DFT results

Crystal & System & Method & Remark & Result \\
\hline
mono-H-terminated Si(100)-(2×1) (one H bonded to each dimer atom) & etch step H2O2(g) → H2O (near the surface, with no covalent bond to it) + O (on the site's own Si and its neighbour Si), with the surface's Si-Si parted (the first reaction of H2O2 near the Si-Si back bond of (*O)(*Si)(*SiH)SiH; O inserted in one of its back bonds), cell area 1.18 nm² & RPBE//r2SCAN+rVV10 & not checked against measurements & adsorption energy before reaction (negative if bound) 0.08 eV; reaction energy relative to the separated reactants -4.88 eV \\
step c-[C(CHCH3)CHCHCHCH](ad) → c-[C(CHCH2)CHCHCHCH](ad) + H(ad) on the Si-terminated (011) facet of IrSi (b < a < c) & - & optB88-vdW//rev-vdW-DF2 & the same calculation in rev-vdW-DF2 missed its lab check & activation energy (Ea) relative to the adsorbed reactant state 1.27 eV; transition-state energy relative to the gas-phase reactant -0.91 eV \\